With one-shot HSE06 on r2SCAN+rVV10 orbitals and geometries, we obtain for a free film of brookite (Pbca) TiO2 (with water at a chemical potential of -1.5 eV from a free molecule's energy at 0 K, from bulk and surface energies alone) (remark: the same calculation in r2SCAN+rVV10 missed its lab check; probably wrong, as the bulk phases come out in the wrong order) a thickness above which it is more stable than the rutile (P42/mnm) phase (at that phase's density) of 2.5 nm.

Calculations on substitutional lithium on the gallium site neighboring a vacant nitrogen site (Li_Ga–Va_N) in gallium nitride (GaN) (most stable configuration of each charge state) with hybrid DFT (HSE06) (remark: not checked against measurements) yield a formation energy change ΔE_form at the VBM for defect charge +1 and a -1.5% hydrostatic change in cell volume of 150 meV, a formation energy change ΔE_form at the VBM for defect charge +1 and a +1.5% hydrostatic change in cell volume of -160 meV, a ΔE_form (-2% biaxial strain, (001) plane, q = +1, EF at VBM) of 329 meV, a ΔE_form (+2% biaxial strain, (001) plane, q = +1, EF at VBM) of -324 meV, a formation energy at -1% strain under [100] uniaxial stress relative to the unstrained crystal, charge state +1, energetically most favourable orientation, Fermi level at the valence band maximum of 95 meV and a formation energy at +1% strain under [100] uniaxial stress relative to the unstrained crystal, charge state +1, energetically most favourable orientation, Fermi level at the valence band maximum of -50 meV.

Calculations on substitutional nitrogen on the antimony site (N_Sb) in aluminum antimonide (AlSb) with DD-RSH-CAM (remark: a charge may not be stable) yield a minimum stable charge state of -2 e.

Calculations on Cl substituting for Ni at the Σ5 (210)[001] symmetric tilt grain boundary in fluorite NiSi2 (one solute atom per 1.30 nm²) with DFT (r2SCAN) (remark: not checked against measurements; a lower, rearranged form isn't counted; the cut leaves faces that lie above the crystal's plain ones) yield a solute-induced change in the work of separation per solute atom in the Rice-Wang model, lowest-energy site on either fracture surface (negative = embrittling) of -3.22 eV, a change in work of separation per area, solute in the most favourable surface site on either side of the fracture of -0.40 J/m² and a FS segregation energy of the solute from a substitutional site in bulk NiSi2, minimum-energy site on either fracture surface (negative = bound) of -6.79 eV.

Calculations on the gas-phase dissociation InMe2(AsH3)⁺ → InMe(AsH3) + CH3⁺ with ωB97M-V//ωB97X-D3(BJ) (remark: not checked against measurements) yield an E_diss at 0 K of 5.61 eV.

Calculations on Al-doped Si3Ge (P-4m2, 2.08% of Si sites substituted, 7.5×10²⁰ cm⁻³) (ordered alloy, periodic array of neutral dopants, site beside 2 Si and 2 Ge, at the undoped r2SCAN lattice, site symmetry mm2, no spin-orbit coupling) with HSE06 on r2SCAN geometries (remark: not checked against measurements; another form is close in energy, and other methods may prefer it) yield a no. of itinerant holes per dopant atom of 1.

Calculations on AlCl3 on the bare 4H-SiC(11-20) surface (molecular adsorption, coverage 0.93 nm⁻²) with ωB97M-V//r2SCAN+rVV10 (remark: the same calculation in r2SCAN+rVV10 missed its lab check) yield an Ead referenced to 0.5 Al2Cl6 of -3.03 eV.

With ωB97M-V//ωB97X-D3(BJ), we obtain for the gas-phase dissociation InMe(NHtBu) → InMe + NHtBu (remark: not checked against measurements) a BDE at 0 K of 1.37 eV.

Calculations on the bond scission of adsorbed AlHCl that gives AlCl* and H* on copper (111) with r2SCAN+rVV10//rev-vdW-DF2 (remark: this method puts whole depositions too far uphill) yield a reaction energy for separately adsorbed reactants and products of -0.26 eV.

With r2SCAN+rVV10, we obtain for the etch step (*O)3Si(CH3) + HF(g) + NH3(g) → (*O)2SiF(CH3) + *OH + NH3(g) (HF breaking the Si-O back bond, with NH3 as the proton's relay) on amorphous SiO2 with 4.1 × 10¹⁴ Si-CH3 groups/cm² (four-coordinate Si site, Si-O = 1.62/1.64/1.67 Å and Si-C = 1.85 Å in the initial state, 1.62 Å bond dissociates, 1.45 nm² periodic cell) (remark: may include the release of crowding strain; one patch of a glass that a learned potential made; one site of one small amorphous model) an equilibrium length of the product's new Si-F bond of 1.59 Å and an equilibrium length of the product's new O-H bond of 0.96 Å.

Calculations on the reaction C5H7O2* + H2O → Hacac + OH* at a full inhibitor layer of acetylacetone (enol) (bound by Hacac → C5H7O2* + ½ H2; 3.3 per nm²) on bare Mo(110) (1.54 nm² cell) with optB88-vdW//r2SCAN+rVV10 (remark: r2SCAN+rVV10 missed its lab check on layers' densities and losses; a higher saddle may lie on the way; the reference surface relaxed to a lower form) yield a TS energy relative to separated reactants of 0.51 eV.

Calculations on PbCl⁺ formation from gas-phase PbCl2 (e⁻ + PbCl2 → PbCl⁺ + Cl + 2e⁻) with B2GP-PLYP-D3(BJ)//ωB97X-D3(BJ) (remark: not checked against measurements) yield a thermochemical onset at 0 K of 10.77 eV.